First-principles data

HSE06 gives Cu on La's site in hexagonal La2O3 (P-3m1) (in its lowest form at each charge) (remark: the supercell may bias an open shell's anisotropy; not checked against measurements) a change in formation energy per unit tensile biaxial strain in the (001) plane for charge state -1 with the Fermi level at the valence band maximum of -53 meV/%, a strain sensitivity of the defect formation energy under [100] uniaxial tensile stress, signed minimum over orientations (q = -1, Fermi level at VBM) of -49 meV/% and a max. dE_f/dε over orientations (uniaxial stress ∥ [100], tensile ε > 0, q = -1, EF = E_VBM) of 11 meV/%.
RPBE on rescaled rev-vdW-DF2 geometries gives substitutional W at the Ti site 4.6 Å below the Si/Ti-terminated C54-TiSi2(131) surface (indexed with a < b < c) (remark: the same calculation in rev-vdW-DF2 missed its lab check on pure metals) a formation energy of substitutional W on the Ti site (referenced to the elemental solids) of 0.54 eV.
ωB97M-V/SMD//B3LYP-D4 with no outer waters gives [Ni(H2O)6]^2+ + NH2OH <=> [Ni(NH2OH)(H2O)5]^2+ + H2O (aqueous) (ligand, in any protonation state: hydroxylamine) (remark: this method missed its lab check; the method's mean absolute error on like measurements is 8.1 log units) a log10 of the stability constant at 25 °C of 3.2 and a ΔG°_rxn(25 °C) of -18.2 kJ mol⁻¹.
ωB97X-D3(BJ) predicts that the gas-phase ligand exchange SiH2I2 + AlH3 → SiH3I + AlH2I has a length of the new silicon–hydrogen bond in the first reaction product of 1.48 Å, a Mayer bond order between the newly bonded Si and H atoms in the first product of 0.95, a partial atomic charge (Hirshfeld) on Si in product 1 of 0.28 e, a length of the newly formed Al–I bond in the second product of 2.45 Å, a Mayer bond order between the newly bonded Al and I atoms in the second product of 1.20 and a q_Hirshfeld(Al) in product 2 of 0.46 e.